Simulation summary

With r2SCAN+rVV10, we obtain for Ba6RhI3Br2 in C2/m a mean Bader charge (Ba) of 1.18 e, a mean Bader charge (Rh) of -2.46 e, a mean Bader charge (I) of -0.92 e and a mean Bader charge (Br) of -0.93 e.
Calculations on MgZr2Au3 in P4/mmm with r²SCAN yield a plasma frequency of 5.64 eV, a rms Fermi velocity of 6.49 ×10⁵ m/s, a resistivity times mean free path of 10.3 ×10⁻¹⁶ Ω m², a lowest plasma frequency of 4.53 eV, a highest plasma frequency of 6.13 eV and a resistivity times mean free path along best axis of 8.72 ×10⁻¹⁶ Ω m².
Calculations on CsIO4 in Pnma with HSE06 yield a calculated band gap of 4.65 eV.
Calculations on NaTl3Be2F8 in P-3m1 with r²SCAN yield a volume of 15.1 Å³ per atom.
Calculations on MoPd2Zn in P4/mmm with r²SCAN yield an absorption of a small sphere in water (400 to 700 nm) of 11 μm²/μm³ and an absorption of a small sphere in water (700 to 1350 nm) of 3.8 μm²/μm³.
With r²SCAN, we obtain for Sr2Rh4Sn3Bi in P-4m2 a mean Bader basin volume (Sr) of 19.1 Å³, a mean Bader basin volume (Rh) of 23.8 Å³, a mean Bader basin volume (Sn) of 22.7 Å³ and a mean Bader basin volume (Bi) of 25.4 Å³.
With r²SCAN, we obtain for Ni3Cu in Cmmm an absorption of a small sphere in water (400 to 700 nm) of 18 μm²/μm³ and an absorption of a small sphere in water (700 to 1350 nm) of 3.6 μm²/μm³.
Calculations on Ag3Sn in Pm-3m with r²SCAN yield an interband ε2 (0.5 eV) of 48, an interband ε2 (0.75 eV) of 41, an interband ε2 (1 eV) of 16, an interband ε2 (1.25 eV) of 12, an interband ε2 (1.5 eV) of 12 and an interband ε2 (2 eV) of 6.5.
Calculations on Rb2HoYS4 in P2/m with r2SCAN+rVV10 yield a nearest neighbours (Ho–S) of 2.75 Å, a nearest neighbours (Y–S) of 2.76 Å and a nearest neighbours (Rb–S) of 3.29 Å.
With r²SCAN, we obtain for La2IrPt3Ge4 in P-4m2 a hydrostatic bulk modulus of 140 GPa.
With r2SCAN+rVV10, we obtain for Cs3La3ZrSe8 in R-3m a quadrupole coupling size (La) of 33.4 MHz, a highest NQR line (La) of 7.17 MHz, a field gradient Vzz (Zr) of 0.56 ×10²¹ V/m², a field gradient's asymmetry (Zr) of 0.00, a quadrupole coupling size (Zr) of 2.38 MHz and a highest NQR line (Zr) of 0.714 MHz.
With r²SCAN, we obtain for RbSb2(C2O4)F5 in P2_12_12_1 an electron mass (along b) of 5.5 m_e and an electron mass (along a) of 10 m_e.